First-principles data

PBEsol ΔSCF on r2SCAN+rVV10 geometries run on p(2×2) asymmetric-dimer reconstruction of clean Si(100), surface Si atom (bonded to 3 Si, and to Mo of the adsorbate; 0.2 Å below the adsorbate-free surface's top heavy atom; one of 2 alike) beside reacted MoCl5 (split into Cl3Mo (on Si) and 2 × Cl (on Si)), surface concentration Γ = 0.85 nm⁻² (remark: its lab check passed, but had no case like this; other products may be lower) finished: Si 2p3/2 BE (vs. E_vac of the adsorbate-free surface, one-point calibration to experiment) = 104.09 eV, Si 2p3/2 relative binding energy (substrate line set to zero) = -0.25 eV
transition-state theory on r2SCAN+rVV10 run on LaAlO3 glass, reaction La-O + H2 → La-H + H-O of one molecule with one La-O bond, one La–O bond (2.79 Å, chosen for a low saddle-point energy), La under attack 6-fold coordinated by O, leaving O 4-fold by La at 87°, 127° and 130° to the bond (remark: not checked against measurements; a learned potential made the glass; the attacked bond doesn't fully break; no tunnelling or back reaction) finished: log10(A/s⁻¹) at 25 °C (ZPE term included in A) = 11.8, log10(A/s⁻¹) at 400 °C (ZPE term included in A) = 11.7, log10(A/s⁻¹) at 900 °C (ZPE term included in A) = 11.6
PBEsol ΔSCF on HSE06 geometries run on epi-Si0.5Ge0.5 on (001) Si with no strain relaxation, Ge atom (bonded to 3 Si at 2.41 to 2.65 Å and 1 Ge at 2.45 Å; 2.1 Å from the defect's centre; 0.9 Å into the Si0.5Ge0.5 from the interface) at a Ge vacancy (charge -2; 2.1 Å into the Si0.5Ge0.5 from the interface) in a stack (remark: atoms' shifts narrowly missed their lab check; one small model of the interface) finished: Ge 2p core-level shift (CLS) from the mean binding energy inside the Si0.5Ge0.5 in the absence of the defect = -0.74 eV, initial-state part of ΔEB(Ge 2p) w.r.t. the mean EB of interior sites in Si0.5Ge0.5 with the defect absent = -0.66 eV, total Ge 2p BE shift minus its initial-state part (ref. mean line inside defect-free Si0.5Ge0.5) = -0.08 eV
LAK on r2SCAN geometries run on amorphous multicomponent oxide with In, Ga and Zn cations in a mole ratio of 1:4:1, O atom (bonded to 3 Ga and 1 Zn; to 3 Ga and 2 Zn without the defect; 3.64 Å from the defect) at an O vacancy holding one H (charge -1; as H on metal; the missing O was bonded to 1 In, 2 Ga and 1 Zn; nearest metals Ga at 1.7 Å, Zn at 2.1 Å, In at 2.3 Å, Ga at 2.6 Å and Ga at 3.4 Å) (remark: such values missed their lab check; a learned potential made the glass; metals trap two of the electrons, and in HSE06 such forms are almost never as stable as charge +1; includes a lasting rearrangement of the glass) finished: ¹⁷O quadrupolar coupling constant C_Q = 2.95 MHz
r2SCAN with a full core hole run on amorphous multicomponent oxide with In, Ga and Zn cations in a mole ratio of 2:1:2, hydroxyl's O at interstitial H (charge +1) (remark: such values missed their lab check; a learned potential made the glass; some sites aren't minima in HSE06; some sites include a lasting rearrangement of the glass) finished: shift in the O K-edge absorption threshold from that of the same atom with no defect, average of 28 sites = 1.76 eV, edge-onset shift ΔE in the O K-edge absorption spectrum versus the same atom in the defect-free host, lowest of 28 sites = 1.05 eV, shift in the O K-edge onset energy relative to the same atom in the defect-free structure, highest value among 28 sites = 2.55 eV, site-to-site variation in the shift of the oxygen K-edge onset (1σ, 28 sites) = 0.43 eV, averaged shift in the absorption threshold energy of the O K edge relative to the same atom without the defect, 4 sites bonded to 2 In = 1.81 eV, average defect-induced shift in the oxygen K-edge absorption onset over the 3 sites with 2 In and 1 Ga bonded neighbours, each referenced to the same atom without the defect = 1.72 eV
r2SCAN+rVV10 run on Rh(111) surface carrying 4.0 adsorbed fluorine atoms per nm², with no termination before adsorption, 0.75 nm² supercell (remark: r2SCAN+rVV10's magnetism here may be an artefact) finished: pre-modification mean Bader charge of surface Rh that becomes bonded to 1 added F = -0.05 e, avg. Bader partial charge, surface Rh carrying 1 added F, after modification = 0.16 e, average initial length of the Rh–Rh back bonds left unbroken by the modification, for surface Rh atoms that bond to 1 added F = 2.668 Å, avg. Rh-Rh back bond length, modified surface, intact bonds, surface Rh with 1 added F = 2.668 Å
DFT (PBEsol) run on As substituting for Si at the metastable form of the coincidence interface of tetragonal MoSi2(110) with O-terminated α-quartz SiO2(0001), solute coverage 1 atom per 1.59 nm², 9:7 coincidence cell, 19° rotation, SiO2 strained 4.4% and 4% (remark: not checked against measurements; an idealized interface, with no sites tried inside the SiO2; the partner has distorted; the clean interface may be only metastable) finished: minimum segregation energy over all sites, relative to a substitutional site in bulk MoSi2 (negative if bound) = -0.84 eV
r2SCAN+rVV10 run on free-standing slab model of the anatase (I41/amd) TiO2 (101) surface containing 6 cation layers, (2×1) surface supercell, unpassivated, 2 Nd_Ti + 1 V_O per 39 Å², dopants in the top cation layer (remark: not checked against measurements; the k-mesh can miss a band edge; 4f levels left out) finished: vacuum level on the side nearer the dopants minus the valence band edge energy = 5.93 eV, IP (far surface) = 7.69 eV, electron affinity (E_vac − EC), near-dopant face = 3.26 eV, electron affinity Eea of the film face away from the dopants = 5.02 eV, computed energy band gap (counting any surface states) = 2.7 eV
harmonic transition-state theory on optB88-vdW//rev-vdW-DF2 run on O3* → O2* + O* step on an Ru(10-15) slab with 2.4 Me-amd per nm² already adsorbed, 1.69 nm² cell, Me-amd: N,N'-dimethylacetamidinate (remark: the same calculation in rev-vdW-DF2 missed its lab check on clean surfaces' barriers; an adsorbed state may be short-lived; it may split as it lands; no saddle, as the path falls straight to the products; may be too fast, as any rise to the separated fragments isn't counted; a reactant or product has no intact minimum) finished: log10 of the reverse rate coefficient in s⁻¹ per surface site at 300 °C, for unit coverages of the reacting species = -12.3
DFT (r2SCAN) run on amorphous Ga-Zn mixed oxide with a molar Ga-to-Zn ratio of 5:1, Zn atom (bonded to 5 O; to 4 O without the defect; 3.56 Å from the defect) at an O vacancy holding one H (charge +1; as H on metal; the missing O was bonded to 3 Ga; nearest metals Ga at 1.6 Å, Ga at 1.9 Å, Ga at 2.3 Å, Ga at 3.2 Å and Ga at 3.6 Å) (remark: such values missed their lab check; a learned potential made the glass; includes a lasting rearrangement of the glass) finished: C_Q(⁶⁷Zn) = 10.1 MHz, asymmetry parameter of the nuclear quadrupole interaction = 0.49
RPBE//r2SCAN+rVV10 run on rearranged form of bare C54-TiSi2(001), after adsorbing 0.6 N per nm², reaction NH3(g) → N(surface) + 3/2 H2(g), 1.57 nm² supercell (remark: not checked against measurements; a rebuilt layer, which a real surface needn't reach) finished: average reaction energy from zero to this coverage = -0.17 eV
transition-state theory on RPBE with PBEsol's prefactor run on Ag monomer on W(211) (remark: the same calculation in r2SCAN+rVV10 missed its lab check on barriers) finished: per-path rate constant for hopping in the direction with the second-lowest barrier at 25 °C = 27000 s⁻¹, per-path rate constant for hopping in the direction with the second-lowest barrier at 100 °C = 930000 s⁻¹, per-path rate constant for hopping in the direction with the second-lowest barrier at 250 °C = 5.4e+07 s⁻¹, per-path rate constant for hopping in the direction with the second-lowest barrier at 400 °C = 5.1e+08 s⁻¹
r2SCAN+rVV10 run on tetragonal P4mm PbTiO3(001) slab between two VN(001) contacts held at the same potential, 16 cation planes thick, ending in TiO2 below and PbO above, rock-salt VN strained to fit the film, abrupt single-domain model, polarized away from the top interface (remark: not checked against measurements; the electrode is strained by up to 5.3%; sensitive to the k-mesh; carriers spilled into the film in r2SCAN+rVV10, so barriers and fields reflect a pinned band edge, not the interface) finished: D at the film center = 89.5 μC/cm²
HSE06 on r2SCAN+rVV10 geometries run on Be-Hf co-doped wurtzite GaN with 8.33% Be and 8.33% Hf on the cation sites, unstressed, one Ga40Be4Hf4N48 SQS, +P to −P along the lowest unconstrained path located, 48 f.u. switched finished: computed energy band gap (at the transition state) = 3.0 eV
TASK run on missing O atom near the interface of amorphous La2O3 with amorphous SiO2, a-La2O3 side, 3.1 Å from interface 1, site with 4 La nearest neighbors (remark: one site in one model; the glass itself may hold the carrier; a charge may be bound only by the small cell; the same calculation in HSE06 missed its lab check) finished: (0/-1) charge transition level above the VBM of amorphous La2O3 = 4.08 eV
r2SCAN with a full core hole run on amorphous In-Ga mixed oxide with a molar In-to-Ga ratio of 3:1, O atom (neighbours Ga at 1.87 Å (which has 4 O), In at 2.19 Å (6 O), In at 2.33 Å (6 O), In at 2.46 Å (7 O)), pristine structure from quench run 7, 1 eV line broadening, absolute energy scale set by the measured peak of ZnO (remark: not checked against measurements; a learned potential made the glass) finished: O K-edge absorption cross section at the 1st of 2 peaks = 1.26 Mb, O K-edge XAS intensity at the top of peak 2 of 2 (as a cross section) = 1.06 Mb